DFT results

At the HSE06-D3(BJ)//r2SCAN+rVV10 level, the reaction PH2(tBu) → C4H10P* + H* (by P-H scission, with the H going to the surface's O, opening one of the surface's Si-O bonds; PH2(tBu) = (tert-butyl)phosphine) on methylated amorphous SiO2 (a model of SiOCH), with 2.8 Si-CH3 and 1.4 OH per nm² (1.45 nm² cell) (remark: r2SCAN+rVV10 missed its lab check on barriers; one patch of a glass that a learned potential made; the slab may have a lower form) shows an activation barrier from the adsorbed state of 3.01 eV and a ΔE‡ relative to the separated reactants of 2.24 eV.
According to optB88-vdW//r2SCAN+rVV10, the reaction Si-H* + BCl3 → Si-Cl* + BHCl2 on Si(110) at 1 ML H coverage (one H on every top-layer Si) (A = 1.25 nm² per cell) (remark: r2SCAN+rVV10 missed its lab check on barriers) has an activation barrier from the adsorbed state of 0.96 eV and a ΔE‡ relative to the separated reactants of 0.57 eV.